Simulation summary

* Zr2PdCu3In2 in P-4m2: PBEsol (remark: without LO-TO splitting) maximum zone-center phonon frequency (no LO-TO splitting) 212 cm^-1
* SrSiAs₂ in I-42d, #122: PET-OMat-S (machine-learned potential) (remark: without LO-TO splitting) maximum zone-center phonon frequency (no LO-TO splitting) 388 cm^-1